Simulation summary

A C dangling bond (backed by three Si) (charge -1; 0.9 Å into the 4H-SiC from the interface at the C face (000-1) of 4H-SiC; nearest its centre are C at 0.0 Å, Si at 1.8 Å and Si at 1.8 Å) in a stack of nitrided SiO2 on the 4H-SiC{0001} faces was studied in PBEsol on HSE06 geometries (remark: atoms' shifts narrowly missed their lab check; one small model of the interface), where its initial-state C 1s binding-energy shift caused by the defect (mean over 4 atoms 3.1 Å from the defect's centre) equals -0.55 eV, its initial-state N 1s binding-energy shift caused by the defect (mean over 2 atoms 3.1 Å from the defect's centre) equals -0.53 eV, its initial-state O 1s binding-energy shift caused by the defect (one atom 3.1 Å from the defect's centre) equals -0.60 eV, its initial-state O 1s binding-energy shift caused by the defect (one atom 3.2 Å from the defect's centre) equals -0.52 eV and its initial-state Si 2p binding-energy shift caused by the defect (one atom 3.3 Å from the defect's centre) equals -0.57 eV.